{"formula": "(010) columbite calcium metaniobate surface", "xc": "r2SCAN", "ionization potential [eV]": 7.6}
{"formula": "Y2Ni3Ir", "sg": "R-3m", "case": "(10-11) surface, no spin", "xc": "PBEsol", "work function [eV]": 3.2}